DFT results

r2SCAN+rVV10 run on amorphous SiO2 with a surface OH concentration of 4.1 × 10¹⁴ cm⁻², etch step (*O)2Si(OH)2 + H2O(g) + H2O(g) → (*O)Si(OH)3 + *OH + H2O(g) (H2O breaking the Si-O back bond, with a second H2O as the proton's relay), initial d(Si–O) = 1.60, 1.63, 1.64, 1.64 Å at one Si site, 1.45 nm² supercell (remark: not checked against measurements; a better way to the gas may need less; one patch of a glass that a learned potential made; one site of one small amorphous model; the surface is metastable, as it has a lower form) finished: product desorption energy = 0.76 eV